Calculated properties

| crystal | space group | system | method | remark | result |
|---|---|---|---|---|---|
| RuCo | P2/m | - | MACE-MPA-0 (machine-learned potential) | - | bulk modulus 246 GPa |
| hexagonal Nb₃CN₂ | P6̄m2 | (112̄0) surface, 7.5 Å slab | r2SCAN+D3(BJ) | doubtful: it includes the strain energy of another functional's geometry | surface energy 3.40 J/m² |
| Sn4AsS2Cl | Pm | - | rev-vdW-DF2 | - | lattice constant a 4.578 Å; lattice constant b 4.086 Å; lattice constant c 11.17 Å; density 5.163 g/cm³; mean distance to the nearest neighbour 2.669 Å; β of the conventional cell 90.58 ° |
| trigonal GeSn₂SiO₈ | P3 | - | MACE-MPA-0+D3(BJ) (machine-learned potential) | doubtful: the cell and its end members may not have kept one structure | energy of mixing from GeSi3O8 and GeSn3O8 in the P3 structure 1.883 meV/atom |